{"compound": "EuAg4In8", "space_group": "I4/mmm", "method": "r²SCAN", "bulk modulus [GPa]": 60}